DFT results

Crystal; System; Functional; Remark; Isotropic part of the ⁷⁵As hyperfine interaction [MHz]; Axial component T of the As-75 hyperfine tensor (A∥ = a_iso + 2T) [MHz]
gallium arsenide; point defect Pt(Ga), charge 0, spin 3/2, about Td symmetry, nucleus: As with 4 Ga at 2.45 to 2.46 Å, 10.12 Å from the atom with the most spin, mean of 12 alike; DD-PBE0 on HSE06 geometries; "the ground state is unsure; the isotropic part lacks core polarization"; 4.26; 0.80